{"compound": "ordered Ta0.75Nb0.25Ru", "space_group": "Pmmm", "system": "pressure: 1.5 GPa", "method": "GGA-PBE", "calculated bandgap energy [eV]": 0.00}
{"compound": "Cs3Sb", "space_group": "Fm-3m", "system": "pressure: 2 GPa", "method": "GW (G₀W₀@PBE)", "calculated bandgap energy [eV]": 1.52, "experiment": "Cs3Sb (cubic) at ambient pressure: band gap 1.6 eV"}